crystal, space group, system, theory, remark, result
Ta3NbNi2Si4, Cm, -, r²SCAN, -, transverse elastic wave velocity in the polycrystal 3.712 km s⁻¹; Debye temperature derived from elastic moduli 508.9 K
Fe₂Si₃, #164, "neutral silicon antisite on the iron site, 30-atom cell", r²SCAN, -, electronic DOS in a window of about ±0.4 eV centered on the Fermi energy 0.406 states/eV per atom
In₃Al₂PSb₄, #8, "(0 1 0) slab, 8.8 Å film", r²SCAN, -, VBM depth below vacuum 5.0 eV
Ti₂WGe₂, #127, "(1 0 0) slab, 13.2 Å film", r²SCAN+SOC, -, work function φ 4.3 eV
PbCd₃Se₃Te, #25, "neutral lead antisite on the cadmium site (next to 2 Se and 2 Te), 32-atom cell, from the pure elements", r²SCAN, -, energy of formation 0.9 eV
D022 TaAl₃, -, "zirconium replacing tantalum, 11.1% Zr", OFR2, -, electronic DOS in a window of about ±0.4 eV centered on the Fermi energy 0.199 states/eV per atom
La2SnGe2, P4/mbm, "Pb substituting for Sn, 1 in 6", GGA-PBEsol, -, electronic DOS in a window of about ±0.4 eV centered on the Fermi energy 0.454 states/eV per atom
Mo2NiPd11Zn2, I4/mmm, -, GGA-PBEsol, -, average volume per atom 14 Å3/atom
YCu₂Ga₂, #139, -, HISS, -, electronic DOS in a window of about ±0.4 eV centered on the Fermi energy 0.356 states/eV per atom
Ta8Ni, I4/mmm, -, HSEsol, -, computed electronic band gap 0.0 eV
PtNi2Cu3, Cm, "neutral Ni-on-Pt antisite, 36-atom cell", OFR2, "doubtful: the cells may be in different spin or electronic states, so their differences needn't come from the stated change", electronic DOS in a window of about ±0.4 eV centered on the Fermi energy 1.037 states/eV per atom; total spin magnetic moment of the cell 4.647 Bohr magnetons
MgInBr₃, #62, "(0 1 0) slab, 3.9 Å film", r²SCAN+rVV10, -, computed minimum direct energy gap 3.910 eV
Ta₃Ru₄Cu, #47, "neutral ruthenium vacancy (next to 2 Cu, 6 Ru and 6 Ta), 32-atom cell", BEEF-vdW, -, electronic DOS in a window of about ±0.4 eV centered on the Fermi energy 0.487 states/eV per atom
ordered Hg₀.₅Zn₀.₅S, #8, -, r²SCAN, -, average volume per atom 23 Å3/atom
InAg6Al, P4/mmm, -, MS-PBEl, -, R at 589 nm 77.48 %; extinction coefficient at 589 nm 3.955; refractive index n (λ = 193 nm) 1.088; extinction coefficient at 193 nm 1.530
Sc₂Au₄ZnGa, #166, "(112̄0) slab, 6.9 Å film", HISS, -, work function φ 4.2 eV
KSO₄, #2, "phosphorus replacing oxygen (site 4 of 4), 1 in 16", DD-r²SCANH, -, computed largest Eg near the Fermi energy 5.710 eV; computed ε(lowest unoccupied) − ε(highest occupied) 5.710 eV; total spin magnetic moment of the cell 1 Bohr magnetons; largest single-site spin moment (m_max) 0.386 Bohr magnetons
Rb₂MnHgCl₆, #139, "sulfur replacing chlorine, 1 in 18", PBEsol+DMFT, not the ground state, maximum dynamically screened moment of a d shell in the paramagnetic state 4.758 Bohr magnetons; largest instantaneous d-electron local moment 4.784 Bohr magnetons
FeCo₂Al₃, #123, -, PET-OMat-S (machine-learned potential), -, average volume per atom 12 Å3/atom
Zr₃CoAl₃Sn₂, #157, "neutral cobalt antisite on the tin site, 27-atom cell, from the pure elements", optB88-vdW, doubtful: it includes the strain energy of another functional's geometry, energy of formation -0.3 eV
Mg2RuCoSb2, C2/c, "Al substituting for Co, 1 in 4", r²SCAN, -, unit-cell parameter a 8.597 Å; b lattice parameter 12.58 Å; length of lattice vector c 5.964 Å; average nearest-neighbor distance at the 12-coordinate dopant site 2.881 Å; relative variation of the volume per atom 2.449 %
LiLa₃Ti₄O₁₂, #8, "neutral lanthanum vacancy (11-fold site), 40-atom cell", GGA-PBEsol, -, electronic DOS in a window of about ±0.4 eV centered on the Fermi energy 0.188 states/eV per atom
Sn₄Ge₄Se₅Te₃, #6, -, MS1, doubtful: it includes the strain energy of another functional's geometry, formation energy -0.2 eV per atom
GaAl3PAs3, P3m1, "Sb substituting for P, 1 in 4", GGA-PBEsol, -, energy of substitution 1.1 eV
Ba₃SnS₄, #25, "neutral tin vacancy, 32-atom cell, from the pure elements", HSE, -, energy of formation 0.2 eV
Cs₂KNiF₆, #225, "(1 1 0) slab, 12.5 Å film", GGA-PBEsol, doubtful, VBM depth below vacuum 5.0 eV
BaTiO3, C2/c, "(010) surface, 10.8 Å film", SevenNet-0 (machine-learned potential), -, surface energy σ 0.5 J m⁻²
Ba₂Si, #62, "(0 0 1) slab, 19.9 Å film", r²SCAN, -, CBM depth below vacuum 1.8 eV
Hf5ZrTi2N4, P1, "B substituting for N (next to 3 Hf, 2 Ti and 1 Zr), 1 in 12", PET-MAD-S 1.6 (machine-learned potential), -, energy of substitution 3.2 eV
WRuIr2O8, Cmm2, "neutral H interstitial, 24-atom cell", r²SCAN, -, maximum host-atom displacement Δr_max 0.319 Å
Ti₂In₅, #127, "mercury replacing indium (site 1 of 2), 1 in 20", PBEsol+DMFT, -, maximum dynamically screened moment of a d shell in the paramagnetic state 0.459 Bohr magnetons; largest instantaneous d-electron local moment 1.721 Bohr magnetons
cubic perovskite BaNbO3, Pm-3m, "Ge substituting for Nb, 7.14% Ge", HSE12s, -, electronic DOS in a window of about ±0.4 eV centered on the Fermi energy 0.207 states/eV per atom